DFT results

RhPdZnAl [P4mm], at 6 GPa by DFT-PBEsol => density of states N(E) averaged over approximately E<sub>F</sub> ± 0.2 eV 0.289 states/eV per atom, avg. Fermi velocity v<sub>F</sub> 6.143 10⁵ m/s
Nb2ZnC [P63/mmc], +2% biaxial strain in the (10-10) plane by SCAN+rVV10 => density of states N(E) averaged over approximately E<sub>F</sub> ± 0.2 eV 0.319 states/eV per atom
Hf<sub>2</sub>Ti<sub>2</sub>O [#164], lattice parameters set to Hf<sub>2</sub>Zr<sub>2</sub>O values by HISS => density of states N(E) averaged over approximately E<sub>F</sub> ± 0.2 eV 0.610 states/eV per atom
BaCu2P4 [I4/mmm] by BEEF-vdW => density of states N(E) averaged over approximately E<sub>F</sub> ± 0.2 eV 0.348 states/eV per atom
Gd<sub>3</sub>GaO [#221] by hybrid DFT (HSE06) (remark: not the ground state) => density of states N(E) averaged over approximately E<sub>F</sub> ± 0.2 eV 0.461 states/eV per atom, spin polarization around the Fermi energy 39.25 %, Hill-averaged shear modulus G<sub>H</sub> 26.23 GPa, Hill Young's modulus E<sub>H</sub> 70.79 GPa, second-order elastic constant C<sub>11</sub> 121.6 GPa, second-order elastic constant C<sub>12</sub> 56.60 GPa
Fe<sub>7</sub>Pt [#229] by HSEsol => density of states N(E) averaged over approximately E<sub>F</sub> ± 0.2 eV 0.478 states/eV per atom, spin polarization around the Fermi energy -56.08 %, second-order elastic constant C<sub>11</sub> 167.8 GPa, second-order elastic constant C<sub>12</sub> 246.2 GPa, second-order elastic constant C<sub>44</sub> -26.95 GPa, max. atomic spin moment m<sub>s</sub> 3.120 μB
TiNbCu2 [P4/mmm] by r2SCAN+D3(BJ) => density of states N(E) averaged over approximately E<sub>F</sub> ± 0.2 eV 0.850 states/eV per atom, avg. Fermi velocity v<sub>F</sub> 4.489 10⁵ m/s
W<sub>4</sub>RhAl<sub>5</sub> [#83] by WC => density of states N(E) averaged over approximately E<sub>F</sub> ± 0.2 eV 0.597 states/eV per atom